DFT results

| compound | case | functional | remark | Arrhenius activation energy of the reaction from the adsorbed state (250 °C) [eV] | log10 of the rate constant of the reaction from the adsorbed state in s⁻¹ (250 °C) | log10 of the reverse rate constant in s⁻¹ (250 °C) | log10 of the reaction probability per collision (250 °C) |
|---|---|---|---|---|---|---|---|
| methylated amorphous SiO₂ as a model for SiOCH, with 2.8 Si–CH₃ nm⁻² and 1.4 OH nm⁻² | reaction OH* + pyrrole → NC4H4* + H2O, A = 1.45 nm², P = 10 Pa | transition-state theory on rev-vdW-DF2//r2SCAN+rVV10 | this method missed its lab check on sticking probabilities; one patch of a glass that a learned potential made; the slab may have a lower form | 1.82 | -5.8 | -0.4 | -17.0 |